When Ca3PbO5 [#215] is calculated with DFT (r2SCAN) (remark: without LO-TO splitting), the highest phonon wavenumber at q = 0 (without LO–TO splitting) is 596 cm-1.
We ran PET-MAD-S 1.6 (machine-learned potential) on Hf2ZrRuN4 [P-6m2] (remark: without LO-TO splitting) and found that its highest phonon wavenumber at q = 0 (without LO–TO splitting) is 643 cm-1.
We ran MACE-MPA-0 (machine-learned potential) on ordered SrRu2Si1.5Ge0.5 [#38] (under an applied pressure of 10 GPa) (remark: without LO-TO splitting) and found that its highest phonon wavenumber at q = 0 (without LO–TO splitting) is 366 cm-1.
We ran DFT (PBEsol) on KAgF6 [#166] (under an applied pressure of 4.5 GPa) (remark: without LO-TO splitting) and found that its highest phonon wavenumber at q = 0 (without LO–TO splitting) is 636 cm-1.
When ScAl2CNO [#166] (+1.5% [11-20] uniaxial strain) is calculated with SevenNet-l3i5+D3(BJ) (machine-learned potential) (remark: without LO-TO splitting), the highest phonon wavenumber at q = 0 (without LO–TO splitting) is 738 cm-1.
We ran hybrid DFT (HSE06) on Ba5In [#123] (biaxially strained by +1.2% in the (100) plane) (remark: without LO-TO splitting) and found that its highest phonon wavenumber at q = 0 (without LO–TO splitting) is 78 cm-1.
When TiSTe [#12] is calculated with rVV10 (remark: without LO-TO splitting), the highest phonon wavenumber at q = 0 (without LO–TO splitting) is 340 cm-1.
When Li7TaO6 [#146] is calculated with DFT (PBEsol) (remark: without LO-TO splitting), the highest phonon wavenumber at q = 0 (without LO–TO splitting) is 741 cm-1.
When L12 Ni3Fe [#221] (biaxially strained by +2.4% in the (001) plane) is calculated with MACE-MPA-0 (machine-learned potential) (remark: without LO-TO splitting), the highest phonon wavenumber at q = 0 (without LO–TO splitting) is 261 cm-1.
We ran DFT (r2SCAN) on Mg2ScPd2 [#12] (-0.8% [001] uniaxial strain) (remark: without LO-TO splitting) and found that its highest phonon wavenumber at q = 0 (without LO–TO splitting) is 280 cm-1.
When ScInGaAl [#47] is calculated with PET-MAD-S 1.6 (machine-learned potential) (remark: without LO-TO splitting), the highest phonon wavenumber at q = 0 (without LO–TO splitting) is 284 cm-1.
We ran DFT (r2SCAN) on BaSn2O3 [C2/c] (remark: without LO-TO splitting) and found that its highest phonon wavenumber at q = 0 (without LO–TO splitting) is 636 cm-1.